DFT results

CuGe$_{4}$P$_{3}$ (#7) (gap: HSE06, wavelength: 589, thickness: 500) was studied in r2SCAN, where its computed Kane energy at the minimum direct band gap equals 0.00 eV.

Within r2SCAN, LuRbO$_{2}$ (#166) (gap: G0W0, wavelength: 589, thickness: 500) is found to have a computed Kane energy at the minimum direct band gap of 2.42 eV.

Within r2SCAN+rVV10, TaI$_{3}$Br (#8) (gap: HSE06, wavelength: 589, thickness: 500) is found to have a computed Kane energy at the minimum direct band gap of 0.02 eV.

Within r2SCAN+rVV10, SrCuSF (P4/nmm) (gap: HSE06, wavelength: 589, thickness: 500) is found to have a computed Kane energy at the minimum direct band gap of 1.52 eV.

ThOS (P4/nmm) (gap: G0W0, wavelength: 589, thickness: 500) was studied in r2SCAN+rVV10, where its computed Kane energy at the minimum direct band gap equals 0.00 eV.